Simulation summary

a Ga vacancy with added H near the interface of Al2O3 on As-terminated In0.5Ga0.5As(001) (5.4 Å into the In0.5Ga0.5As from interface 1, the upper As-terminated (001) face of In0.5Ga0.5As against Al2O3) was studied in HSE06 hybrid DFT (remark: one site in one model; a metastable level; includes a wider rearrangement of the stack; this method missed its lab check), where its Et − Ev (+2/+1), In0.5Ga0.5As equals 0.19 eV, its Et − Ev (+1/0), In0.5Ga0.5As equals 0.13 eV and its Et − Ev (0/-1), In0.5Ga0.5As equals 0.30 eV.